Computed values

Crystal	Space group	System	Method	Result
Al2S3	R-3c, rhombohedral	+3% (0001) biaxial strain	PET-MAD-S 1.6 (machine-learned potential)	strain energy per atom 20.48 meV/atom; ⟨σ∥⟩ (tension positive) 6.077 GPa
ZrNb5	P2/m	-0.75% uniaxial strain along [010]	ADP (force field)	strain energy per atom 0.332 meV/atom; axial stress under uniaxial loading (tensile positive) -0.762 GPa
h-BN	P63/mmc	+3% biaxial strain in the (0001) plane	LDA	strain energy per atom 50.84 meV/atom; ⟨σ∥⟩ (tension positive) 28.78 GPa
MgZn3O4	P3m1, trigonal	+2.4% (0001) biaxial strain	PET-OMAD-S (machine-learned potential)	strain energy per atom 8.386 meV/atom; ⟨σ∥⟩ (tension positive) 4.545 GPa
HfZrNb3CN4	Imm2, orthorhombic	-3% (001) biaxial strain	PET-OMAD-S (machine-learned potential)	strain energy per atom 31.25 meV/atom; ⟨σ∥⟩ (tension positive) -15.54 GPa
GaAl3O6	R3	+1.5% biaxial strain in the (11-20) plane, other dimensions held	PET-MAD-S 1.6 (machine-learned potential)	strain energy per atom 6.670 meV/atom; ⟨σ∥⟩ (tension positive) 7.792 GPa
Sn5SSeTe3	I4mm, tetragonal	(110) biaxial strain, ε∥ = +3%, ε⊥ = 0	PBE	strain energy per atom 13.11 meV/atom; ⟨σ∥⟩ (tension positive) 2.062 GPa
Ge5Si3	P3m1, trigonal	uniaxial strain ε = -2.4% along [11-20]	GFN1-xTB (tight binding)	strain energy per atom 4.730 meV/atom; axial stress under uniaxial loading (tensile positive) -2.663 GPa
Hf3S2Se2Te2	-	sheet, -1% biaxial strain in its plane	MACE-MPA-0 (machine-learned potential)	strain energy per atom 1.700 meV/atom; avg. in-plane σ2D (tension > 0) -0.654 N/m
Pt8GeSi7	Pm	+3% shear strain between [100] and [001]	MACE-MPA-0 (machine-learned potential)	strain energy per atom 4.048 meV/atom; stress in shear 2.797 GPa
TiSnS4	Imma, orthorhombic	+0.75% (100) biaxial strain	PET-OMAD-S (machine-learned potential)	strain energy per atom 0.649 meV/atom; ⟨σ∥⟩ (tension positive) 0.663 GPa
TaRuCoAl	P4mm, tetragonal	+0.75% (001) biaxial strain	PET-OMAD-S (machine-learned potential)	strain energy per atom 2.015 meV/atom; ⟨σ∥⟩ (tension positive) 3.095 GPa